{"formula": "α-cristobalite SiO₂(101) with 4.9 single Si-OH groups per nm²", "case": "reaction O-AlEt2* + OH → O-AlEt(OH)* + Et (ligand's substitution by a radical; following O-H* + AlEt3 → O-AlEt2* + C2H6; the grafted Al is bonded to one O and one OH of the surface), 1.63 nm² cell", "xc": "HSE06-D3(BJ)//r2SCAN+rVV10", "remark": "not checked against measurements", "saddle-point energy relative to the separated reactants [eV]": -2.54, "reverse barrier height with respect to the products in their adsorbed state [eV]": 0.17, "effective energy barrier including the desorption step (largest climb from any state to any later state) [eV]": 0.33}